Formula	Case	Functional	Remark	Result
Si(100)-(2×1), with one H on each dimer atom	Cl atom (bonded to Mo, and to Si of the surface) of intact adsorbed MoOCl4, coverage 0.85 per nm²	r2SCAN ΔSCF on r2SCAN+rVV10 geometries	its lab check passed, but had no case like this; partly dissociated, with a bond stretched by over 18%; at best metastable, as a reacted form is lower; a bond of the surface opens	core-level Cl 2p3/2 binding energy (from the vacuum level of the adsorbate-free surface, calibrated to one measured line) 204.24 eV
F-terminated amorphous HfO2 (6.7 F nm⁻²)	Cl atom (bonded to Zr) of intact adsorbed ZrCl4, surface concentration Γ = 0.84 nm⁻²	HSE06 ΔSCF on r2SCAN+rVV10 geometries	its lab check passed, but had no case like this; one small patch, and a learned potential made the glass; the surface is metastable, as it has a lower form; a bond of the surface opens	core-level Cl 2p3/2 binding energy (from the vacuum level of the adsorbate-free surface, calibrated to one measured line) 204.79 eV
pristine Cu(110)	Cl atom (bonded to 2 Cu of the surface) of the adsorbed product of the step SiH2Cl2 → SiH2Cl* + Cl*, surface concentration Γ = 0.93 nm⁻²	RPBE ΔSCF on r2SCAN+rVV10 geometries	its lab check passed, but had no case like this; the product may have lower forms	core-level Cl 2p3/2 binding energy (from the Fermi level, calibrated to one measured line) 198.10 eV
pristine Ru(0001)	Cl atom (bonded to 3 Ru of the surface) of the adsorbed product of the step SiCl4 → SiCl3* + Cl*, surface concentration Γ = 0.99 nm⁻²	PBEsol ΔSCF on r2SCAN+rVV10 geometries	its lab check passed, but had no case like this; the product may have lower forms	core-level Cl 2p3/2 binding energy (from the Fermi level, calibrated to one measured line) 198.98 eV
clean NiAl(110)	Cl atom (bonded to W) of intact adsorbed WOCl4, surface concentration Γ = 1.08 nm⁻²	RPBE ΔSCF on r2SCAN+rVV10 geometries	its lab check passed, but had no case like this; partly dissociated, with a bond stretched by over 18%; a charge-transfer final state, so the main line may lie higher	core-level Cl 2p3/2 binding energy (from the Fermi level, calibrated to one measured line) 197.90 eV
pristine Ta(110)	Cl atom (in Cl3Hf; bonded to Hf) of the adsorbed product of the step HfCl4 → HfCl3* + Cl*, surface concentration Γ = 0.81 nm⁻²	r2SCAN ΔSCF on r2SCAN+rVV10 geometries	its lab check passed, but had no case like this; the product may have lower forms; a charge-transfer final state, so the main line may lie higher	core-level Cl 2p3/2 binding energy (from the Fermi level, calibrated to one measured line) 198.88 eV
bare (010) β-Ga2O3	Cl atom (bonded to Ga of the surface) of reacted AlCl3 (split into AlCl2 (on Ga and O) and Cl (on Ga)), surface concentration Γ = 0.73 nm⁻²	PBEsol ΔSCF on r2SCAN+rVV10 geometries	its lab check passed, but had no case like this; the surface is metastable, as it has a lower form; other products may be lower	core-level Cl 2p3/2 binding energy (from the vacuum level of the adsorbate-free surface, calibrated to one measured line) 204.29 eV
nitrided SiO2 on Si(001)	added Cl atom (bonded to 1 Si at 2.06 Å; 0.5 Å into the amorphous SiO2 from the interface) at a Si dangling bond (backed by three Si) with added Cl (charge 0; 0.4 Å into the Si from the interface) in a stack	PBEsol ΔSCF on HSE06 geometries	atoms' shifts narrowly missed their lab check; one small model of the interface	core-level Cl 2p3/2 binding energy (from the valence band maximum of Si, calibrated to one measured line) 198.76 eV